Q: What does GGA-PBEsol give for atomic O_ads on the (111) face of cubic Ir (Fm-3m, #225) (unreconstructed vicinal (332), close-packed B-type steps (triangular microfacet), terrace width 12.5 Å, one O per 8.1 Å of step length, O in an fcc site at the step, bound to 2 terrace and 1 step-foot Ir) (remark: not checked against measurements; on a coarse k-mesh; may be a saddle)?
A: The site energy referenced to the most favourable position at the step is 1.20 eV.

Task: estimate the GGA-PBEsol result for atomic Br_ads on the (111) face of cubic Cu (Fm-3m, #225) (Br in an hcp site at the close-packed B-type step (triangular microfacet) of unreconstructed vicinal (332), coordinated to 1 step-edge Cu and 2 terrace Cu, terrace width 11.7 Å, one Br per 7.6 Å of step) (remark: not checked against measurements; on a coarse k-mesh; may be a saddle).
Answer: site energy referenced to the most favourable position at the step 0.16 eV

Q: What does GGA-PBEsol give for adsorbed atomic S on the (0001) surface of Ru (P63/mmc) (unreconstructed, with the A step (close-packed, with a square microfacet), on the vicinal (01-19) surface with terraces 10.5 Å wide on average, between A and B steps in turn, one S per 8.1 Å of step, with S at the step, in an fcc hollow, bonded to 1 Ru of the step's edge and 2 Ru of the terrace) (remark: not checked against measurements; on a coarse k-mesh; may be a saddle)?
A: The site energy referenced to the most favourable position at the step is 0.53 eV.